crystal  system  functional  remark  transition level above valence band of amorphous InGaZn4O7 (+2/0) [eV]
O vacancy near the amorphous HfO2/amorphous InGaZn4O7 interface  1.0 Å from interface 1 in a-HfO2, coordinated by 2 Hf and 1 Zn  r²SCAN  one site in one model; one charge is only metastable; the defect moves or rebonds away from this site; not converged with the cell's size; a lower structure may be missing; the same calculation in HSE06 missed its lab check  2.99